Simulation summary

La2FeRuSi2 (P-4m2)
functional: r2SCAN meta-GGA
total magnetic moment per atom: 0.0 μB/atom